Simulation summary

[LDA] wz-AlN with a cation-site Y concentration of 16.7%, film orientation (0001), biaxial strain +1%, one Al₄₀Y₈N₄₈ SQS, switching path: uniform, via layered hexagonal (remark: the same calculation in r2SCAN+rVV10 missed its lab check; real films switch at far lower fields): intrinsic coercive field from the maximum slope of the switching path, forward = 27.0 MV/cm, intrinsic coercive field for backward switching, from the steepest slope of the energy path = 26.9 MV/cm
[transition-state theory on optB88-vdW//r2SCAN+rVV10] clean Cu(100) surface, HfCl4 adsorbed, simulation cell cross-section 1.01 nm² (remark: not checked against measurements): activation energy of non-dissociative desorption at 250 °C (Arrhenius) = 1.05 eV, log10 k_des (k_des in s⁻¹) for desorption of the intact molecule at 150 °C = 4.5, log10 k_des (k_des in s⁻¹) for desorption of the intact molecule at 250 °C = 6.9, log10 k_des (k_des in s⁻¹) for desorption of the intact molecule at 350 °C = 8.5, log10 k_des (k_des in s⁻¹) for desorption of the intact molecule at 450 °C = 9.6
[rev-vdW-DF2] SiH₂/Mo(110) adsorption system: nearest surface Mo distance from adsorbate Si = 2.47 Å, nearest surface Mo distance from adsorbate H = 1.84 Å, longest silicon-hydrogen bond length in the adsorbate = 1.71 Å
[DD-r2SCAN] monoclinic hafnium oxide, Cᵢ, spin-polarized, total moment 1 μB at charge state -3 and 0 μB at charge state -4, not the lowest-energy structure but a metastable one at charge state -4 (remark: one charge is never the lowest (negative U); the same atoms are lower as another defect): (−3/−4) transition level above the valence band = 5.03 eV, (−3/−4) transition level below the conduction band = 1.55 eV
[r2SCAN+rVV10] Cu native-oxide surrogate, Cu₂O(100) with 5.6 bridging OH per square nanometer, reaction O-H* + HfCl4 → O-HfCl3* + HCl, simulation cell cross-section 1.43 nm²: length of the new Hf-O bond in the product = 1.90 Å
[ωB97M-V//ωB97X-D3(BJ)] gas-phase dissociation HfCl3(StBu)⁺ → HfCl2(StBu)⁺ (rearranged) + Cl (remark: not checked against measurements): ΔE of dissociation at 0 K = 2.76 eV
[r2SCAN+rVV10] H-terminated Si(100)-(2×1), one H per dimer atom, etch step H2O2(g) → H2O (near the surface, with no covalent bond to it) + O (on its neighbour Si and a further Si), with the surface's Si-Si parted (the first reaction of H2O2 near the Si-Si back bond of (*Ge)(*Si)(*SiH)SiH; Ge in place of one of the site's Si neighbours), 1.18 nm^2 surface supercell: O-O distance at the transition state, a bond that the reaction breaks = 1.75 Å, lower bound on the magnitude of the transition-state imaginary frequency = 379 1/cm
[r2SCAN+rVV10//rev-vdW-DF2] CHOH* dissociation to COH* + H* on Si-terminated PtSi(011) (cell axes ordered b < a < c) (remark: not checked against measurements; the surface itself rearranges): ΔE_r (each adsorbed species calculated separately) = 0.26 eV
[r2SCAN+rVV10 with PBEsol's Born charges and ε∞] perovskite CaTiO3 with 7 Hf for Ti in 8 formula units, one quasi-random cell, stress-free, space group P-1, pseudocubic axes a ≤ b ≤ c, single domain at 0 K and fixed strain (remark: this method missed its lab check; r2SCAN+rVV10 overestimates undoped CaTiO3's permittivity): mean static dielectric constant ε_0 = 38.3, static ε_r (E ∥ a) = 47.2, static permittivity in the b direction = 34.1, static relative permittivity along the c axis = 33.6
[r2SCAN+rVV10] a free-standing (110) film of 12 cation layers cut from tetragonal (P42/nmc) Hf0.5Zr0.5O2, indexed on a 3.6 × 3.6 × 5.2 Å cell, Hf and Zr in alternate planes, bare (remark: not checked against measurements; it may have no barrier to the lower form; only metastable): average Bader charge on the cations of cation plane 1, counting from the surface of higher vacuum energy = 2.59 e, average Bader charge on the cations of cation plane 2, counting from the surface of higher vacuum energy = 2.66 e, average Bader charge on the cations of cation plane 3, counting from the surface of higher vacuum energy = 2.68 e, average Bader charge on the cations of cation plane 4, counting from the surface of higher vacuum energy = 2.68 e, average Bader charge on the cations of cation plane 5, counting from the surface of higher vacuum energy = 2.68 e, average Bader charge on the cations of cation plane 6, counting from the surface of higher vacuum energy = 2.68 e
[optB88-vdW//rev-vdW-DF2] reaction Ru(tmm)(CO)3* + O* → Ru(tmm)(CO)2* + CO2* on Ru(10-11), tmm: trimethylenemethane (remark: the same calculation in rev-vdW-DF2 missed its lab check; only an estimate, as no saddle converged): E_a relative to separately adsorbed reactants = 1.82 eV
[DD-r2SCAN] periclase (magnesium oxide), Hg_{Mg}, lowest-energy structure taken separately for each charge (remark: the supercell may bias an open shell's anisotropy; not checked against measurements): slope of defect formation energy vs. (001) biaxial tensile strain, charge state +2, Fermi level at VBM = -169 meV/%, strain coefficient of the formation energy for uniaxial stress along [110], tension positive, charge state q = +2, E_F = VBM = -79 meV/%
[HSE06-D3(BJ)//r2SCAN+rVV10] a-Al₂O₃ with a surface OH coverage of 7.2 per nm², tricarbonyl(trimethylenemethane)ruthenium adsorbed on a full inhibitor layer of ethanol (bound by EtOH + OH* → C2H5O* + H2O; 5.4 per nm²), less one molecule per cell,, simulation cell cross-section 1.11 nm² (remark: not checked against measurements; one patch of a glass that a learned potential made; the slab has a lower form): molecular adsorption energy, E(surface + molecule) − E(surface) − E(molecule) = -0.75 eV
[LDA] oxygen-deficient Al-doped rutile TiO₂ (2 Ti-site Al and 1 O vacancy in 16 f.u.), lowest arrangement found, (101) film strained 50% of the way to the lattice of SnO2, space group P1, the ideal rutile cell's axes, single domain at 0 K and fixed strain (remark: the same calculation in r2SCAN+rVV10 missed its lab check; the rutile cell can't hold a distortion that may lower it; for one orientation of the dopants; the cell is polar, so this may be a frozen ferroelectric's response; undoped rutile TiO2 comes out much too soft): mean static dielectric constant ε_0 = 106, static dielectric constant perpendicular to the film = 134, static ε_r (E ∥ a) = 81.5, static permittivity in the b direction = 86.1, static relative permittivity along the c axis = 152
[PBEsol] NiAl (Pm-3m), in uniaxial strain normal to (100), lateral lattice held (remark: past the first instability in r2SCAN): σ_true at 21% tensile strain = 24.8 GPa, σ_true at 24% tensile strain = 26.5 GPa, σ_true at 27% tensile strain = 27.9 GPa, σ_true at 30% tensile strain = 29.2 GPa, σ_true at 33% tensile strain = 30.2 GPa, σ_true at 36% tensile strain = 31.0 GPa
[r2SCAN+rVV10//rev-vdW-DF2] N(CH₃)₂* dissociation to CH₃NCH₂* + H* on Si-terminated RhSi(011), a MnP-type structure indexed with b < a < c (remark: not checked against measurements): ΔE_r (each adsorbed species calculated separately) = 0.54 eV